Calculated properties

Q: What does DD-r2SCAN give for a silicon–tellurium defect pair (Si_As–Te_As) in zinc-blende GaAs (F-43m) (ground-state configuration in each charge state)?
A: The lowest eigenvalue of the elastic dipole tensor in charge state 0 (positive for lattice expansion) is 5.5 eV, the median of the three elastic dipole tensor eigenvalues for the defect with charge 0 (positive when the crystal tends to expand) is 5.5 eV and the largest principal value of the elastic dipole tensor in charge state 0 (positive for lattice expansion) is 5.6 eV.

Task: estimate the DD-r2SCAN result for a scandium–vacancy defect pair (Sc_Mg–Vac_Mg) in B1 MgO (ground-state configuration in each charge state) (remark: not checked against measurements).
Answer: lowest principal value of the defect elastic dipole, q = -1, Fermi energy at the valence-band maximum (expansion positive) 5.5 eV, median eigenvalue of P_ij for q = -1 and E_F = E_v (positive = lattice expansion) 6.7 eV and largest elastic dipole eigenvalue at charge -1, Fermi energy at the valence-band maximum (positive if the lattice expands) 7.2 eV

Q: What does DFT-HSE06 give for Pt on Zn's site in wurtzite ZnO (P63mc) (in its lowest form at each charge) (remark: the spin is unsure; not checked against measurements)?
A: The lowest eigenvalue of the elastic dipole tensor in charge state 0 (positive for lattice expansion) is 2.1 eV, the median of the three elastic dipole tensor eigenvalues for the defect with charge 0 (positive when the crystal tends to expand) is 7.6 eV and the largest principal value of the elastic dipole tensor in charge state 0 (positive for lattice expansion) is 14.8 eV.

Q: What does DD-r2SCAN give for a chlorine–niobium defect pair (Cl_O–Nb_Zr) in monoclinic ZrO2 (P21/c) (ground-state configuration in each charge state) (remark: the supercell may bias an open shell's anisotropy; not checked against measurements)?
A: The lowest principal value of the defect elastic dipole, q = -1, Fermi energy at the valence-band maximum (expansion positive) is 0.7 eV, the median eigenvalue of P_ij for q = -1 and E_F = E_v (positive = lattice expansion) is 8.6 eV and the largest elastic dipole eigenvalue at charge -1, Fermi energy at the valence-band maximum (positive if the lattice expands) is 17.1 eV.

Task: estimate the DFT-r2SCAN result for a substitutional palladium impurity at the gallium site (Pd_Ga) in CuAu-I ordered GaInAs2 (P-4m2) (chemically ordered alloy, most stable configuration at every charge state) (remark: the spin is unsure; not checked against measurements).
Answer: lowest principal value of the defect elastic dipole, q = +1, Fermi energy at the valence-band maximum (expansion positive) -5.4 eV, median eigenvalue of P_ij for q = +1 and E_F = E_v (positive = lattice expansion) -4.8 eV and largest elastic dipole eigenvalue at charge +1, Fermi energy at the valence-band maximum (positive if the lattice expands) 8.2 eV

Q: What does DFT-r2SCAN give for a substitutional iron impurity at the silicon site (Fe_Si) in zinc-blende SiGe (chemically ordered alloy, most stable configuration at every charge state) (remark: not checked against measurements)?
A: The lowest principal value of the defect elastic dipole, q = -2, Fermi energy at the valence-band maximum (expansion positive) is 0.8 eV, the median eigenvalue of P_ij for q = -2 and E_F = E_v (positive = lattice expansion) is 0.8 eV and the largest elastic dipole eigenvalue at charge -2, Fermi energy at the valence-band maximum (positive if the lattice expands) is 2.7 eV.

Task: estimate the DFT-HSE06 result for Cr on In's site in zinc-blende InP (F-43m) (in its lowest form at each charge).
Answer: lowest eigenvalue of the elastic dipole tensor in charge state 0 (positive for lattice expansion) -6.8 eV, median of the three elastic dipole tensor eigenvalues for the defect with charge 0 (positive when the crystal tends to expand) -6.4 eV and largest principal value of the elastic dipole tensor in charge state 0 (positive for lattice expansion) -1.2 eV

Task: estimate the DD-r2SCAN result for a nitrogen–tin defect pair (N_O–Sn_Ga) in monoclinic Ga2O3 (ground-state configuration in each charge state) (remark: not checked against measurements).
Answer: lowest eigenvalue of the elastic dipole tensor in charge state 0 (positive for lattice expansion) 9.6 eV, median of the three elastic dipole tensor eigenvalues for the defect with charge 0 (positive when the crystal tends to expand) 11.0 eV and largest principal value of the elastic dipole tensor in charge state 0 (positive for lattice expansion) 12.1 eV

Task: estimate the DFT-HSE06 result for an aluminum–fluorine defect pair (Al_Si–F_O) in zircon (ZrSiO4) (ground-state configuration in each charge state) (remark: the supercell may bias an open shell's anisotropy; not checked against measurements).
Answer: lowest principal value of the defect elastic dipole, q = +1, Fermi energy at the valence-band maximum (expansion positive) 4.8 eV, median eigenvalue of P_ij for q = +1 and E_F = E_v (positive = lattice expansion) 6.2 eV and largest elastic dipole eigenvalue at charge +1, Fermi energy at the valence-band maximum (positive if the lattice expands) 12.9 eV

Task: estimate the DFT-HSE06 result for an arsenic–vacancy defect pair (As_B–Vac_B) in zinc-blende BAs (ground-state configuration in each charge state) (remark: not checked against measurements).
Answer: lowest principal value of the defect elastic dipole, q = -1, Fermi energy at the valence-band maximum (expansion positive) 6.3 eV, median eigenvalue of P_ij for q = -1 and E_F = E_v (positive = lattice expansion) 12.4 eV and largest elastic dipole eigenvalue at charge -1, Fermi energy at the valence-band maximum (positive if the lattice expands) 14.8 eV

Task: estimate the DFT-HSE06 result for a carbon–vacancy defect pair (C_O–Vac_O) in cubic Y2O3 (at the lowest point of the migration energy curve) (remark: a rival form or path lies close; not checked against measurements).
Answer: lowest principal value of the defect elastic dipole, q = -2, Fermi energy at the valence-band maximum (expansion positive) 7.1 eV, median eigenvalue of P_ij for q = -2 and E_F = E_v (positive = lattice expansion) 10.1 eV and largest elastic dipole eigenvalue at charge -2, Fermi energy at the valence-band maximum (positive if the lattice expands) 15.3 eV

Q: What does DFT-HSE06 give for a zirconium–nitrogen defect pair (Zr_Al–N_i) in wurtzite AlN (P63mc) (ground-state configuration in each charge state) (remark: not checked against measurements)?
A: The lowest eigenvalue of the elastic dipole tensor in charge state 0 (positive for lattice expansion) is 12.1 eV, the median of the three elastic dipole tensor eigenvalues for the defect with charge 0 (positive when the crystal tends to expand) is 29.1 eV and the largest principal value of the elastic dipole tensor in charge state 0 (positive for lattice expansion) is 29.8 eV.

Q: What does DFT-HSE06 give for interstitial platinum (Pt_i) in diamond (C) (at the lowest point of the migration energy curve) (remark: a rival form or path lies close; the same calculation in r2SCAN missed its lab check)?
A: The lowest eigenvalue of the elastic dipole tensor in charge state 0 (positive for lattice expansion) is 52.3 eV, the median of the three elastic dipole tensor eigenvalues for the defect with charge 0 (positive when the crystal tends to expand) is 60.9 eV and the largest principal value of the elastic dipole tensor in charge state 0 (positive for lattice expansion) is 98.0 eV.

Task: estimate the HSEsol result for a tantalum–zinc defect pair (Ta_Sn–Zn_Sn) in cassiterite (SnO2) (ground-state configuration in each charge state) (remark: not checked against measurements).
Answer: lowest principal value of the defect elastic dipole, q = -1, Fermi energy at the valence-band maximum (expansion positive) -3.2 eV, median eigenvalue of P_ij for q = -1 and E_F = E_v (positive = lattice expansion) -2.0 eV and largest elastic dipole eigenvalue at charge -1, Fermi energy at the valence-band maximum (positive if the lattice expands) 1.8 eV

Q: What does DFT-r2SCAN give for a nitrogen–scandium defect pair (N_O–Sc_Hf) in monoclinic HfO2 (ground-state configuration in each charge state) (remark: the supercell may bias an open shell's anisotropy; not checked against measurements)?
A: The lowest principal value of the defect elastic dipole, q = +1, Fermi energy at the valence-band maximum (expansion positive) is -0.4 eV, the median eigenvalue of P_ij for q = +1 and E_F = E_v (positive = lattice expansion) is 1.4 eV and the largest elastic dipole eigenvalue at charge +1, Fermi energy at the valence-band maximum (positive if the lattice expands) is 7.5 eV.

Q: What does DD-r2SCAN give for an arsenic–lithium defect pair (As_N–Li_Ga) in α-GaN (ground-state configuration in each charge state) (remark: not checked against measurements)?
A: The lowest principal value of the defect elastic dipole, q = -1, Fermi energy at the valence-band maximum (expansion positive) is 12.3 eV, the median eigenvalue of P_ij for q = -1 and E_F = E_v (positive = lattice expansion) is 20.8 eV and the largest elastic dipole eigenvalue at charge -1, Fermi energy at the valence-band maximum (positive if the lattice expands) is 20.8 eV.

Task: estimate the RPBE result for a substitutional beryllium impurity at the zirconium site (Be_Zr) in B1 ZrN (remark: not checked against measurements).
Answer: lowest eigenvalue of the elastic dipole tensor (positive for lattice expansion) -7.7 eV, intermediate eigenvalue of the elastic dipole tensor (positive for lattice expansion) -7.7 eV and elastic dipole tensor, max. principal value (> 0 for expansion) -1.4 eV

Q: What does DFT-HSE06 give for Mg on Si's site next to Mg on Si's site in 4H-SiC (P63mc) (in its lowest form at each charge) (remark: the spin is unsure; not checked against measurements)?
A: The lowest principal value of the defect elastic dipole, q = -1, Fermi energy at the valence-band maximum (expansion positive) is 18.0 eV, the median eigenvalue of P_ij for q = -1 and E_F = E_v (positive = lattice expansion) is 21.7 eV and the largest elastic dipole eigenvalue at charge -1, Fermi energy at the valence-band maximum (positive if the lattice expands) is 26.8 eV.

Q: What does DFT-HSE06 give for a carbon–zinc defect pair (C_O–Zn_Al) in α-Al2O3 (ground-state configuration in each charge state) (remark: the supercell may bias an open shell's anisotropy; not checked against measurements)?
A: The lowest principal value of the defect elastic dipole, q = +2, Fermi energy at the valence-band maximum (expansion positive) is 6.0 eV, the median eigenvalue of P_ij for q = +2 and E_F = E_v (positive = lattice expansion) is 21.2 eV and the largest elastic dipole eigenvalue at charge +2, Fermi energy at the valence-band maximum (positive if the lattice expands) is 25.6 eV.

Q: What does DD-r2SCAN give for an oxygen–silicon divacancy (Vac_O–Vac_Si) in alpha-quartz SiO2 (ground-state configuration in each charge state) (remark: depends on the cell's size; not checked against measurements)?
A: The lowest eigenvalue of the elastic dipole tensor in charge state 0 (positive for lattice expansion) is -32.5 eV, the median of the three elastic dipole tensor eigenvalues for the defect with charge 0 (positive when the crystal tends to expand) is -6.9 eV and the largest principal value of the elastic dipole tensor in charge state 0 (positive for lattice expansion) is 14.8 eV.

Task: estimate the DFT-HSE06 result for a gallium–vacancy defect pair (Ga_In–Vac_In) in bixbyite In2O3 (Ia-3) (ground-state configuration in each charge state) (remark: not checked against measurements).
Answer: lowest principal value of the defect elastic dipole, q = -3, Fermi energy at the valence-band maximum (expansion positive) -0.7 eV, median eigenvalue of P_ij for q = -3 and E_F = E_v (positive = lattice expansion) 0.4 eV and largest elastic dipole eigenvalue at charge -3, Fermi energy at the valence-band maximum (positive if the lattice expands) 5.6 eV

Task: estimate the DFT-r2SCAN result for an iron–vacancy defect pair (Fe_B–Vac_B) in BN (F-43m) (at the lowest point of the migration energy curve) (remark: not checked against measurements).
Answer: lowest principal value of the defect elastic dipole, q = -3, Fermi energy at the valence-band maximum (expansion positive) 14.5 eV, median eigenvalue of P_ij for q = -3 and E_F = E_v (positive = lattice expansion) 27.6 eV and largest elastic dipole eigenvalue at charge -3, Fermi energy at the valence-band maximum (positive if the lattice expands) 33.5 eV

Q: What does DFT-r2SCAN give for Al on Sc's site next to N on O's site in cubic Sc2O3 (Ia-3) (in its lowest form at each charge) (remark: the supercell may bias an open shell's anisotropy; not checked against measurements)?
A: The lowest eigenvalue of the elastic dipole tensor in charge state 0 (positive for lattice expansion) is -8.7 eV, the median of the three elastic dipole tensor eigenvalues for the defect with charge 0 (positive when the crystal tends to expand) is -7.3 eV and the largest principal value of the elastic dipole tensor in charge state 0 (positive for lattice expansion) is -4.3 eV.

Q: What does DD-r2SCAN give for a sulfur-on-zinc antisite defect (S_Zn) in zinc-blende ZnS (F-43m) (ground-state configuration in each charge state) (remark: not checked against measurements)?
A: The lowest eigenvalue of the elastic dipole tensor in charge state 0 (positive for lattice expansion) is -0.6 eV, the median of the three elastic dipole tensor eigenvalues for the defect with charge 0 (positive when the crystal tends to expand) is 7.5 eV and the largest principal value of the elastic dipole tensor in charge state 0 (positive for lattice expansion) is 8.3 eV.